DFT results

## N DB with two Si back bonds near the Si₃N₄/(001) Si interface, 0.0 Å into the Si from interface 2, total charge -1, reaction: N-H + H in a bond of the channel → bare N + H2
DFT-HSE06 results
remark: one path at one site in one model; the bonds that change differ from those named; the end is hardly a minimum; not checked against measurements
energy of the final state relative to the neutral dangling bond alone, H2 in the gas and an electron at the conduction edge of Si: -0.11 eV